When ordered Ba0.75Sr0.25O in Pm-3m, no. 221 (+4.5% [110]/[001] shear strain) is calculated with r2SCAN meta-GGA (remark: without LO-TO splitting), the highest zone-center phonon frequency is 238 cm-1.